DFT results

Σ3(112) GB in Mo with O segregated to the large-volume substitutional site by DFT (r2SCAN) -> mean segregation energy ΔE_seg per point defect -1.76 eV, grain boundary energy -1.64 J/m², grain boundary excess volume 0.591 Å
a (10-13) grain boundary in Ru with O in hole 1 and O in hole 2 and O for its tight atom by DFT (r2SCAN) -> mean segregation energy ΔE_seg per point defect -1.38 eV, grain boundary energy -2.18 J/m², grain boundary excess volume 1.24 Å, RA product 1.243 fΩ m²
a Σ5(210) grain boundary in Cu with S in hole 1 and S for its roomy atom by r2SCAN (on a learned potential's structure, grain ang: 15, mesh ang: 32, relaxed ang: 10) -> mean segregation energy ΔE_seg per point defect -1.30 eV